Calculated properties

According to GFN1-xTB (tight binding), W₄S₃Se₅ (P3m1) (-2.4% isotropic strain within the (0001) plane) (remark: doubtful: it relaxed to a cell whose proportions differ from the given one's by over 8%) has a frequency of the lowest Γ-point optical mode (negative values denote imaginary frequencies) of 17.51 cm-1.